Computed values

Formula	Space group	System	Method	Remark	Energy of substitution [eV]
tetragonal ordered Cd$_{0.8}$Zn$_{0.2}$Se$_{0.2}$Te$_{0.8}$	I$\bar{4}$m2	Ga-on-Cd substitution (Ga$_{Cd}$) (next to 4 Te), 1/20 substitution	LDA	doubtful: it includes the strain energy of another functional's geometry	0.78
orthorhombic Ag$_2$GeSbS$_4$	Pmn2$_1$	N-on-S substitution (N$_{S}$) (site 2 of 3), 1/16 substitution	PET-OMat-S (machine-learned potential)	-	1.24
monoclinic Y$_2$ZnMnO$_6$	C2/m	Fe-on-Mn substitution (Fe$_{Mn}$), 1/4 substitution	r²SCAN	-	2.37
tetragonal CoPtNiAl$_3$	P4/mmm	Au-on-Pt substitution (Au$_{Pt}$), 1/8 substitution	PET-OMAD-S (machine-learned potential)	-	1.30
monoclinic Ge$_{11}$Si	C2	Sn-on-Si substitution (Sn$_{Si}$), 1/4 substitution	SevenNet-l3i5 (machine-learned potential)	-	0.14
FrKCl2	R-3m	Ba substituting for K, 1 in 7	HSE06	doubtful: it includes the strain energy of another functional's geometry	0.53
orthorhombic BaO$_8$Cl$_2$	Fddd	P-on-O substitution (P$_{O}$) (2-fold site), 1/32 substitution	PBEsol+D3(BJ)	doubtful: it includes the strain energy of another functional's geometry	4.86
tetragonal CaAg$_2$O$_4$	I4$_1$/a	Pd-on-Ag substitution (Pd$_{Ag}$), 1/8 substitution	SCAN+rVV10	doubtful: it includes the strain energy of another functional's geometry	-0.54
GaAl2P2Sb	Imm2	Bi substituting for Sb, 1 in 5	AM05	doubtful: it includes the strain energy of another functional's geometry	0.64
tetragonal LaYIr$_2$P$_2$O$_2$	P4mm	S-on-P substitution (S$_{P}$) (site 1 of 2), 1/8 substitution	HSE06	-	0.76
Mn5Si3-type Y$_5$Si$_3$	-	Be-on-Si substitution (Be$_{Si}$), 1/18 substitution	PET-MAD-S 1.6 (machine-learned potential)	-	2.34
tetragonal BaCa$_4$Mg	P4/mmm	Pb-on-Mg substitution (Pb$_{Mg}$), 1/4 substitution	GGA-PBEsol	-	-1.30
orthorhombic In$_7$P$_4$As$_2$Sb	Imm2	Sn-on-In substitution (Sn$_{In}$) (site 6 of 7), 1/14 substitution	HSE06	-	1.35
orthorhombic MgW$_2$O$_6$	Pmn2$_1$	Sr-on-Mg substitution (Sr$_{Mg}$), 1/4 substitution	r2SCAN+SOC	doubtful: it includes the strain energy of another functional's geometry	-1.30
Cd2Zn5Te7	P1	Al substituting for Zn (site 2 of 5), 1 in 10	r²SCAN	doubtful	1.32
trigonal Ca$_3$Cu$_2$Ni$_2$As$_4$	P$\bar{3}$m1	Hf-on-Ca substitution (Hf$_{Ca}$) (next to 6 As and 6 Cu), 1/9 substitution	r2SCAN+rVV10	doubtful: it includes the strain energy of another functional's geometry	1.61
MgPd2Sb	Fm-3m	Sn substituting for Sb, 1 in 8	optB88-vdW	doubtful: it includes the strain energy of another functional's geometry	-0.27
orthorhombic Cd$_2$ZnSSe$_2$	Cmc2$_1$	Mg-on-Zn substitution (Mg$_{Zn}$), 1/6 substitution	r2SCAN+D3(BJ)	doubtful: it includes the strain energy of another functional's geometry	-1.32
åkermanite (Ca$_2$MgSi$_2$O$_7$)	-	Au-on-Mg substitution (Au$_{Mg}$), 1/4 substitution	PBEsol+D3(BJ)	doubtful: it includes the strain energy of another functional's geometry	8.18
trigonal ordered In$_{0.125}$Ga$_{0.5}$Al$_{0.375}$Se	P3m1	Zn-on-Al substitution (Zn$_{Al}$) (site 1 of 3), 1/12 substitution	PET-OMat-S+D3(BJ) (machine-learned potential)	-	0.56
orthorhombic Ba$_2$SiO$_4$	-	Y-on-Ba substitution (Y$_{Ba}$) (7-fold site), 1/8 substitution	HSE06	doubtful: it includes the strain energy of another functional's geometry	1.71
triclinic Ga$_6$N$_2$PAs$_3$	P1	S-on-N substitution (S$_{N}$) (site 2 of 2), 1/4 substitution	r²SCAN	-	-1.00
delafossite CuAlO2	R-3m	Ir substituting for Al, 1 in 7	vdW-DF3-opt2	doubtful: it includes the strain energy of another functional's geometry	6.84
orthorhombic Sr$_4$GaSi$_3$	Pmm2	Sn-on-Ga substitution (Sn$_{Ga}$), 1/4 substitution	r2SCAN+rVV10	-	-0.39